Simulation summary

1. Sc₃Al [Pm3̄m]: HSE06 theoretical bandgap energy 0.00 eV
2. zirconium oxide (ZrO₂) [P4₂/nmc], -2% equibiaxial strain in (100): HSE06 theoretical bandgap energy 5.60 eV [lab value: unstrained ZrO2 (tetragonal, P42/nmc): band gap = 5.8 eV]